PBEsol gives NbNi2Al8 (Immm) (+4.5% biaxial strain in the (100) plane, other dimensions held) (remark: doubtful: the average over energy may be far from the value at the Fermi level itself, and can even change the other way) a DOS near EF (about ±0.4 eV) of 0.335 states/eV per atom.